Simulation summary

compound	system	method	remark	ΔEB(C 1s) vs. C bonded to H, 2 C and Hf in HfCp(NMe2)3(g) [eV]
α-cristobalite SiO2(101) with 4.9 single silanols per nm²	C atom (in C9H16HfN2; bonded to H, 2 C and Hf; one of 5 alike) of the adsorbed product of the step O-Hf(C5H5)(NMe2)2* + H → O-Hf(C5H5)(NMe2)(NMeCH2)* + H2 (earlier: HfCp(NMe2)3 binds at O-H and loses NMe2 as HNMe2), coverage 0.61 per nm²	PBEsol ΔSCF on r2SCAN+rVV10 geometries	not checked against measurements; the product may have lower forms	0.19